Computed values

We ran DFT-r2SCAN on Ge dangling bond with two Ge and one O back bonds near the Ge(001)/HfO2 interface (0.4 Å into the Ge from interface 2, the lower (001) face of Ge against HfO2, total charge +1, reaction: Ge-H + H on an anion → bare Ge + H2) (remark: one path at one site in one model; not checked against measurements) and found that its Ea (forward) is 3.02 eV.
When an unsaturated bond on a Si atom bonded to three other Si atoms, close to the interface of HfO2 on Si(001) (0.6 Å into the Si from interface 1, the upper (001) face of Si against HfO2, total charge +1, reaction: among the atoms of Si-H + H on an anion, a step that breaks Si-H and O-H and forms Si-H and O-H) is calculated with DFT-HSE06 (remark: one path at one site in one model; a more direct path may be much lower; the reactants have a lower arrangement; this method missed its lab check), the Ea (forward) is 1.46 eV.
When O-vacancy defect near the interface of an amorphous SiO2 film on amorphous InGaZnO4 (model #2) (1.8 Å into the amorphous SiO2 from interface 1, total charge 0, reaction: Si-Si + NH3 → Si-NH2 + H-Si) is calculated with RPBE (remark: one path at one site in one model; may include a change elsewhere in the stack; more than one step, with one saddle converged; not checked against measurements), the Ea (forward) is 0.48 eV and the activation energy for the reverse reaction, Ea,r is 1.68 eV.
When a Si dangling bond (backed by three O) near the interface of SiO2 on Si(001) (model 2) (2.6 Å into the amorphous SiO2 from interface 1, total charge +1, reaction: Si-H + H on an anion → bare Si + H2) is calculated with HISS (remark: one path at one site in one model; the reactants have a lower arrangement; the same calculation in HSE06 missed its lab check), the Ea (forward) is 1.26 eV and the reaction energy is 0.84 eV.
When silicon dangling bond backed by one germanium, one oxygen and one silicon atom near the interface of HfO2/SiO2 on Si0.5Ge0.5(001) strained to the silicon lattice (0.4 Å into the Si0.5Ge0.5 from interface 4, the lower (001) face of Si0.5Ge0.5 against SiO2, total charge 0, reaction: Si• + H2 → Si-H + H) is calculated with RPBE (remark: one path at one site in one model; the released atom ends up bonded, not free; the same calculation in HSE06 missed its lab check), the Ea (forward) is 1.04 eV.
We ran DFT-HSE06 on Ge dangling bond with two Ge and one O back bonds near the Ge(001)/Al2O3 interface (0.3 Å into the Ge from interface 2, the lower (001) face of Ge against Al2O3, total charge +1, reaction: Ge-H + H on an anion → bare Ge + H2) (remark: one path at one site in one model; not checked against measurements) and found that its Ea (forward) is 1.41 eV.
We ran r2SCAN+rVV10 on a near-interface Si dangling bond with Si-Ge, Si-O and Si-Si back bonds in the stack of SiO2 on Si0.5Ge0.5(001) biaxially strained to match Si (0.7 Å into the Si0.5Ge0.5 from interface 2, total charge 0, reaction: Si• + H2O → Si-OH + H) (remark: one path at one site in one model; the released atom ends up bonded, not free; not checked against measurements) and found that its Ea (forward) is 0.12 eV.
When a Si dangling bond (backed by one Ge, one O and one Si) near the interface of HfO2/SiO2 on Si0.75Ge0.25(001) strained to Si (0.6 Å into the Si0.75Ge0.25 from interface 1, the upper (001) face of Si0.75Ge0.25 against SiO2, total charge 0, reaction: Si• + HF → Si-F + H) is calculated with DFT-HSE06 (remark: one path at one site in one model; the released atom ends up bonded, not free; an end point may not be fully relaxed; the reactants have a lower arrangement; not checked against measurements), the Ea (forward) is 1.00 eV and the reaction energy is -0.80 eV.
When an S vacancy near the interface of amorphous SiO2 on single-layer MoS2 (1.5 Å into the monolayer MoS2 from interface 1, total charge 0, reaction: the S vacancy + H2 → 2 H on its cations) is calculated with RPBE (remark: one path at one site in one model; not checked against measurements), the Ea (forward) is 0.94 eV, the activation energy for the reverse reaction, Ea,r is 0.81 eV and the reaction energy is 0.13 eV.
When a Ga dangling bond back-bonded to three N atoms near the interface of SiO2 on the polar faces of Al0.25Ga0.75N (0.6 Å into the Al0.25Ga0.75N from interface 1, the metal face, (0001), of Al0.25Ga0.75N against SiO2, total charge 0, reaction: Ga• + HF → Ga-F + H) is calculated with DFT-HSE06 (remark: one path at one site in one model; the released atom ends up bonded, not free; an end point may not be fully relaxed; the start is hardly a minimum; more than one step, with one saddle converged; not checked against measurements), the Ea (forward) is 0.00 eV.
When a regular Si-O bond near the interface of orthorhombic Hf0.5Zr0.5O2(100) on amorphous SiO2 (0.6 Å into the amorphous SiO2 from interface 1, total charge 0, reaction: Si-O + H2 → Si-H + H-O) is calculated with RPBE (remark: one path at one site in one model; may include a change elsewhere in the stack; not checked against measurements), the Ea (forward) is 2.73 eV, the activation energy for the reverse reaction, Ea,r is 0.60 eV and the reaction energy is 2.13 eV.
When an S vacancy near the interface of amorphous Al2O3 on monolayer MoS2 (1.5 Å into the monolayer MoS2 from interface 1, total charge 0, reaction: the S vacancy + H2 → 2 H on its cations) is calculated with RPBE (remark: one path at one site in one model; not checked against measurements), the Ea (forward) is 0.68 eV, the activation energy for the reverse reaction, Ea,r is 0.88 eV and the reaction energy is -0.19 eV.
When a near-interface N-Ga3 dangling bond for Al2SiO5 on GaN(0001) (1.1 Å into the GaN from interface 2, the N face, (000-1), of GaN against Al2SiO5, total charge 0, reaction: N• + H2 → N-H + H) is calculated with LC-ωPBE (remark: one path at one site in one model; the start was held apart, and is no minimum; the released atom ends up bonded, not free; a doubtful saddle; no saddle lies above both ends; not checked against measurements), the Ea (forward) is 0.00 eV.
We ran DFT-HSE06 on an O vacancy near the interface of HfO2/SiO2 on Si(001) (0.3 Å into the Si from interface 1, the upper (001) face of Si against SiO2, total charge 0, reaction: Si-Si + H2 → Si-H + H-Si) (remark: one path at one site in one model; not checked against measurements) and found that its Ea (forward) is 2.39 eV, its activation energy for the reverse reaction, Ea,r is 1.56 eV and its reaction energy is 0.83 eV.
When near-interface O vacancy in Al2O3/Al0.25Ga0.75N(0001) (1.1 Å into the amorphous Al2O3 from interface 2, the N face, (000-1), of Al0.25Ga0.75N against Al2O3, total charge +1, reaction: H in the O vacancy → the vacancy + H on a nearby anion) is calculated with DFT-HSE06 (remark: one path at one site in one model; not checked against measurements), the Ea (forward) is 2.16 eV.
When a near-interface N-Ga3 dangling bond for Al2O3 on GaN(0001) (1.1 Å into the GaN from interface 2, the N face, (000-1), of GaN against Al2O3, total charge 0, reaction: N• + H2 → N-H + H) is calculated with DFT-HSE06 (remark: one path at one site in one model; the start was held apart, and is no minimum; the released atom ends up bonded, not free; a doubtful saddle; no saddle lies above both ends; not checked against measurements), the Ea (forward) is 0.00 eV.
We ran DFT-HSE06 on trivalent Si center back-bonded to two N atoms and one O atom near the Si(001)/Si4O5N2 interface (1.9 Å into the amorphous Si4O5N2 from interface 1, total charge 0, reaction: Si-H + HF → Si-F + H2) (remark: one path at one site in one model; not checked against measurements) and found that its Ea (forward) is 1.75 eV, its activation energy for the reverse reaction, Ea,r is 2.67 eV and its reaction energy is -0.93 eV.
We ran r2SCAN+rVV10 on a Si dangling bond (backed by two Si and one Ge, a centre of the Pb family) near the interface of SiO2 on Si0.75Ge0.25(001) pseudomorphic to Si (0.9 Å into the Si0.75Ge0.25 from interface 1, total charge 0, reaction: Si• + H2O → Si-OH + H) (remark: one path at one site in one model; the released atom ends up bonded, not free; not checked against measurements) and found that its Ea (forward) is 1.00 eV.
When trivalent Si center back-bonded to two N atoms and one O atom near the Si(001)/Si2N2O interface (3.4 Å into the amorphous Si2N2O from interface 2, total charge 0, reaction: Si-H + HF → Si-F + H2) is calculated with r2SCAN+rVV10 (remark: one path at one site in one model; the reactants have a lower arrangement; not checked against measurements), the Ea (forward) is 1.39 eV and the reaction energy is -0.79 eV.
We ran DFT-r2SCAN on a regular O atom near the interface of amorphous Al2O3 on bixbyite In2O3(001) (1.9 Å into the amorphous Al2O3 from interface 1, total charge +1, reaction: O-H → H on another O, sought towards the channel's middle) (remark: one path at one site in one model; the reactants have a lower arrangement; not checked against measurements) and found that its Ea (forward) is 0.21 eV.
When a C dangling bond (backed by three Si) near the interface of SiO2 on the polar faces of 4H-SiC (model 2) (0.8 Å into the 4H-SiC from interface 2, the C face, (000-1), of 4H-SiC against SiO2, total charge 0, reaction: C• + H2 → C-H + H) is calculated with r2SCAN+rVV10 (remark: one path at one site in one model; the same calculation in HSE06 missed its lab check), the Ea (forward) is 0.41 eV, the activation energy for the reverse reaction, Ea,r is 0.35 eV and the reaction energy is 0.06 eV.
When oxygen atom at a regular site near the amorphous HfO2/amorphous InGaZn4O7 interface (1.0 Å into the amorphous HfO2 from interface 1, total charge +1, reaction: O-H → H on another O, sought towards the channel's middle) is calculated with HISS (remark: one path at one site in one model; not checked against measurements), the Ea (forward) is 0.32 eV, the activation energy for the reverse reaction, Ea,r is 0.40 eV and the reaction energy is -0.07 eV.
When a Ge dangling bond (backed by three Ge) near the interface of GeO2 on Ge(001) (1.5 Å into the Ge from interface 2, total charge +1, reaction: Ge-H + H on an anion → bare Ge + H2) is calculated with DFT-r2SCAN (remark: one path at one site in one model; a higher saddle may be missing; the reactants have a lower arrangement; a lower spin state wasn't relaxed; not checked against measurements), the Ea (forward) is 1.33 eV.
We ran HISS on a regular Al-O bond near the interface of Al2O3 on Ga-terminated GaAs(001) (1.2 Å into the amorphous Al2O3 from interface 1, the upper cation-terminated (001) face of GaAs against Al2O3, total charge 0, reaction: Al-O + H2 → Al-H + H-O) (remark: one path at one site in one model; not checked against measurements) and found that its Ea (forward) is 0.62 eV, its activation energy for the reverse reaction, Ea,r is 0.09 eV and its reaction energy is 0.53 eV.
We ran DFT-HSE06 on a regular Al-O bond near the interface of amorphous Al2O3 on amorphous In3GaZn2O8 (2.8 Å into the amorphous Al2O3 from interface 2, total charge 0, reaction: Al-O + H2 → Al-H + H-O) (remark: one path at one site in one model; not checked against measurements) and found that its Ea (forward) is 0.56 eV.
We ran r2SCAN+rVV10 on an O vacancy near the interface of amorphous HfO2 on monolayer WS2 (6.1 Å into the amorphous HfO2 from interface 1, total charge +1, reaction: H in the O vacancy → the vacancy + H on a nearby anion) (remark: one path at one site in one model; not checked against measurements) and found that its Ea (forward) is 2.75 eV, its activation energy for the reverse reaction, Ea,r is 0.23 eV and its reaction energy is 2.52 eV.
We ran RPBE on near-interfacial V_O in an amorphous Al2O3/InGaZnO4 bilayer, both layers amorphous (0.4 Å into the amorphous Al2O3 from interface 2, total charge 0, reaction: the O vacancy + H2 → 2 H on its cations) (remark: one path at one site in one model; the H2 is bound to the site; the start is hardly a minimum; not checked against measurements) and found that its Ea (forward) is 0.05 eV and its reaction energy is -1.04 eV.
We ran RPBE on an unsaturated bond on a Si atom bonded to three other Si atoms, close to the interface of Al2O3 on Si(001) (0.5 Å into the Si from interface 2, the lower (001) face of Si against Al2O3, total charge 0, reaction: Si• + H2 → Si-H + H) (remark: one path at one site in one model; the released atom ends up bonded, not free; the same calculation in HSE06 missed its lab check) and found that its Ea (forward) is 1.07 eV, its activation energy for the reverse reaction, Ea,r is 0.93 eV and its reaction energy is 0.14 eV.
When a regular Si-O bond near the interface of SiO2 on the polar faces of GaN (1.3 Å into the amorphous SiO2 from interface 1, the Ga face, (0001), of GaN against SiO2, total charge 0, reaction: among the atoms of Si-O + H2, a step that breaks Ga-O and H-H and forms Ga-H and O-H) is calculated with HISS (remark: one path at one site in one model; a more direct path may be much lower; not checked against measurements), the Ea (forward) is 2.71 eV and the activation energy for the reverse reaction, Ea,r is 2.64 eV.
We ran HISS on near-interfacial V_O in an amorphous HfO2/InGaZnO4 bilayer, both layers amorphous (2.6 Å into the amorphous InGaZnO4 from interface 2, total charge +1, reaction: H in the O vacancy → the vacancy + H on a nearby anion) (remark: one path at one site in one model; not checked against measurements) and found that its Ea (forward) is 1.95 eV, its activation energy for the reverse reaction, Ea,r is 1.67 eV and its reaction energy is 0.28 eV.
We ran DFT-r2SCAN on oxygen atom at a regular site near the amorphous HfO2/amorphous In2O3 interface (1.3 Å into the amorphous In2O3 from interface 1, total charge +1, reaction: O-H → H on another O, sought towards the channel's middle) (remark: one path at one site in one model; not checked against measurements) and found that its Ea (forward) is 0.09 eV, its activation energy for the reverse reaction, Ea,r is 0.57 eV and its reaction energy is -0.49 eV.
We ran HISS on an O vacancy near the interface of amorphous ZrO2 on amorphous SiO2 (0.3 Å into the amorphous ZrO2 from interface 1, total charge 0, reaction: the O vacancy + H2 → 2 H on its cations) (remark: one path at one site in one model; the H2 is bound to the site; the reactants have a lower arrangement; not checked against measurements) and found that its Ea (forward) is 0.19 eV and its reaction energy is -1.30 eV.